First-principles data

Q: What does PBEsol give for a sheet of WMo2S6 (space group Cm) (1 layer)?
A: The EA is 4.13 eV.

Task: estimate the r2SCAN+D3(BJ)-ATM result for Mo4S5Se3 (space group P3m1).
Answer: theoretical widest band gap in the vicinity of the Fermi level 0.494 eV and theoretical gap between the highest occupied and lowest unoccupied levels 0.494 eV